Crystal	Space group	Case	Method	C44 [GPa]	Hill-averaged Poisson ratio	Speed of sound (longitudinal, polycrystalline) [km s⁻¹]	v_t (polycrystal) [km s⁻¹]	Debye temperature derived from elastic moduli [K]
tetragonal TaIr3Al2	P4/mmm, #123	P = 5 GPa	PET-MAD-S 1.6 (machine-learned potential)	139.1	0.267	5.102	2.876	395.1